First-principles data

The reaction O-H* + O-WF5* → (O)2WF4* + HF (later ligand exchange; following O-H* + WF6 → O-WF5* + HF; the grafted W is bonded to one O of the surface) on low-cristobalite SiO2(101) with 4.9 single silanol groups per square nanometre (1.63 nm² cell) was studied in r2SCAN+rVV10, where its Bader partial charge of the reacting oxygen atom at the transition state equals -1.42 e, its Bader partial charge of the reacting hydrogen atom at the transition state equals 0.74 e, its Bader partial charge of the reacting tungsten atom at the transition state equals 3.40 e and its Bader partial charge of the reacting fluorine atom at the transition state equals -0.74 e.